hcp Er | r2SCAN meta-GGA | nearest neighbours (Er–Er) 3.51 Å
Sc2ZrSe4 (C2/m) | r2SCAN meta-GGA | nearest neighbours (Sc–Se) 2.68 Å | nearest neighbours (Zr–Se) 2.70 Å
C12H10CuN12 (P-1) | r²SCAN+rVV10 | nearest neighbours (N–H) 1.01 Å | nearest neighbours (C–H) 1.08 Å | nearest neighbours (C–N) 1.17 Å | nearest neighbours (Cu–N) 1.95 Å
LiMgBr3 (C2/m) | r²SCAN+rVV10 | nearest neighbours (Mg–Br) 2.65 Å | nearest neighbours (Li–Br) 2.66 Å
Ca2Sb2O7 (Imma) | r2SCAN meta-GGA | nearest neighbours (Sb–O) 1.96 Å | nearest neighbours (Ca–O) 2.24 Å
Na2BaSiS4 (I-42m) | r²SCAN+rVV10 | nearest neighbours (Si–S) 2.14 Å | nearest neighbours (Na–S) 2.70 Å | nearest neighbours (Ba–S) 3.26 Å
Na2DyTmS4 (P2/m) | r2SCAN meta-GGA | nearest neighbours (Tm–S) 2.71 Å | nearest neighbours (Dy–S) 2.74 Å | nearest neighbours (Na–S) 2.89 Å
Ca11Zn6Sb12 (C2/m) | r²SCAN+rVV10 | nearest neighbours (Zn–Sb) 2.63 Å | nearest neighbours (Sb–Sb) 2.80 Å | nearest neighbours (Ca–Sb) 3.08 Å
Nb6PtGa (I4/mmm) | r2SCAN meta-GGA | nearest neighbours (Nb–Nb) 2.80 Å | nearest neighbours (Nb–Ga) 2.82 Å | nearest neighbours (Nb–Pt) 2.82 Å
Ba3Sr2CaTe6 (C2/m) | r²SCAN+rVV10 | nearest neighbours (Ca–Te) 3.27 Å | nearest neighbours (Sr–Te) 3.33 Å | nearest neighbours (Ba–Te) 3.45 Å
TlV2O4(IO3)3 (Ima2) | r2SCAN meta-GGA | nearest neighbours (V–O) 1.61 Å | nearest neighbours (I–O) 1.79 Å | nearest neighbours (Tl–O) 2.80 Å
BaSrGa (C2/m) | r2SCAN meta-GGA | nearest neighbours (Sr–Ga) 3.31 Å | nearest neighbours (Ba–Ga) 3.50 Å
NbVCo (Amm2) | r2SCAN meta-GGA | nearest neighbours (V–Co) 2.40 Å | nearest neighbours (V–V) 2.40 Å | nearest neighbours (Co–Co) 2.42 Å | nearest neighbours (Nb–Co) 2.80 Å
NbV5Ir2 (P-4m2) | r2SCAN meta-GGA | nearest neighbours (V–V) 2.39 Å | nearest neighbours (Nb–V) 2.42 Å | nearest neighbours (V–Ir) 2.67 Å
PbYCuSe3 (Cmcm) | r2SCAN meta-GGA | nearest neighbours (Cu–Se) 2.44 Å | nearest neighbours (Y–Se) 2.86 Å | nearest neighbours (Pb–Se) 3.13 Å
Ba2IrGa2 (R-3m) | r²SCAN+rVV10 | nearest neighbours (Ir–Ga) 2.55 Å | nearest neighbours (Ba–Ga) 3.33 Å
Ti3Ta2Al3 (Immm) | r2SCAN meta-GGA | nearest neighbours (Ti–Ti) 2.80 Å | nearest neighbours (Ti–Al) 2.82 Å | nearest neighbours (Ta–Ta) 2.83 Å
Sc3Ni6Zn2 (Im-3m) | r2SCAN meta-GGA | nearest neighbours (Ni–Zn) 2.41 Å | nearest neighbours (Sc–Ni) 2.58 Å
GaTaO4 (Pnc2) | r2SCAN meta-GGA | nearest neighbours (Ta–O) 1.90 Å | nearest neighbours (Ga–O) 1.95 Å
Ca2AuP (Fm-3m) | r2SCAN meta-GGA | nearest neighbours (Ca–Au) 3.09 Å | nearest neighbours (Ca–P) 3.09 Å
HfZrMoPt (P4mm) | r2SCAN meta-GGA | nearest neighbours (Hf–Mo) 2.85 Å | nearest neighbours (Zr–Mo) 2.85 Å | nearest neighbours (Hf–Pt) 2.88 Å
YCo2Cu (R3m) | r2SCAN meta-GGA | nearest neighbours (Co–Co) 2.30 Å | nearest neighbours (Co–Cu) 2.42 Å | nearest neighbours (Y–Co) 2.83 Å
Ti4RhC2Se (P-6m2) | r2SCAN meta-GGA | nearest neighbours (Ti–C) 2.14 Å | nearest neighbours (Ti–Se) 2.59 Å | nearest neighbours (Ti–Rh) 2.67 Å
Rb5NpO6 (C2/m) | r2SCAN meta-GGA | nearest neighbours (Np–O) 2.03 Å | nearest neighbours (Rb–O) 2.78 Å